NbTiC2 [Pmm2, #25]; hybrid DFT (HSE06) (remark: without LO-TO splitting); highest Γ-point phonon frequency: 593 1/cm
ScSbSe [P4/nmm, #129]; SevenNet-0 (machine-learned potential) (remark: without LO-TO splitting); highest Γ-point phonon frequency: 188 1/cm